{"compound": "ScPd₅Al₄", "space_group": "P4/mmm, #123", "method": "PET-OMat-S (machine-learned potential)", "enthalpy of formation [eV per atom]": -0.87}